When the C-Ca pair (CO–CaAl) in corundum (Al2O3) (charge +1, atom: Ca with 5 O at 2.11 to 2.54 Å and 1 C at 2.46 Å, part of the defect) is calculated with r²SCAN, the Ca Bader charge q (ground state) is 1.51 e. When Ca diffusing by the vacancy mechanism in Ni3Si [No. 221] (Ni-site substitutional–vacancy pair, vacancy also on the Ni site) is calculated with r²SCAN, the QTAIM (Bader) net atomic charge of Ca at the saddle point is 1.11 e, the transition-state calcium magnetic moment is 0 Bohr magnetons, the transition-state relaxation volume is 12.9 Å^3, the d_min(Ca-Ni) at the TS is 2.50 Å and the d_min(Ca-Si) at the TS is 2.70 Å. When substitutional Ca on the Zn site at the (111) intrinsic stacking fault in ZnS [No. 216] (charge state 0) is calculated with r²SCAN, the net atomic charge of Ca from Bader analysis, site nearest the fault plane is 1.50 e, the dNN(Ca), site closest to fault plane is 2.622 Å, the QTAIM charge of Ca at a site remote from the fault is 1.50 e, the shortest interatomic distance to Ca at a site far from the fault is 2.62 Å and the relaxation volume Ω_rel in the bulk-like region distant from the fault is 18.7 Å^3. When Ca migration by the vacancy mechanism in W [Pm-3n] (on W's site, paired with a vacancy of W) is calculated with r²SCAN, the QTAIM (Bader) net atomic charge of Ca at the saddle point is 1.09 e, the transition-state calcium magnetic moment is 0 Bohr magnetons, the transition-state relaxation volume is 0.6 Å^3 and the d_min(Ca-W) at the TS is 2.55 Å. We ran r²SCAN+rVV10 on single Ca atom on free-standing ML 1H-MoSe2 with one empty Se column (relaxed adsorption geometry) and found that its Bader charge on the Ca atom is 1.46 e, its Hirshfeld moment on Ca is 0.00 Bohr magnetons, its total spin moment of the cell is 0.0 Bohr magnetons, its distance of closest approach between Ca and Mo atoms is 3.09 Å and its distance of closest approach between Ca and Se atoms is 3.15 Å. We ran r²SCAN on Ca migration by the vacancy mechanism in Ir [Fm-3m] (on Ir's site, paired with a vacancy of Ir) and found that its calcium Bader net charge in the minimum-energy state is 1.25 e, its magnetic moment of Ca in the lowest-energy state is 0 Bohr magnetons, its ΔV_rel (ground state) is 1.4 Å^3 and its d_min(Ca-Ir) in the lowest-energy configuration is 2.70 Å. We ran r²SCAN on a Ca dopant on a Mo site (CaMo) in MoP [No. 187] and found that its Bader charge on Ca is 1.21 e, its magnetic moment on the Ca atom is 0 Bohr magnetons, its relaxation volume is 11.6 Å^3, its shortest calcium-phosphorus distance is 2.60 Å and its shortest calcium-molybdenum distance is 3.19 Å. We ran r²SCAN on Ca diffusing by the vacancy mechanism in NiAl [No. 221] (Al-site substitutional–vacancy pair, vacancy also on the Al site) and found that its QTAIM (Bader) net atomic charge of Ca at the saddle point is 1.17 e, its transition-state calcium magnetic moment is 0 Bohr magnetons, its transition-state relaxation volume is 12.3 Å^3, its d_min(Ca-Ni) at the TS is 2.57 Å and its d_min(Ca-Al) at the TS is 2.91 Å.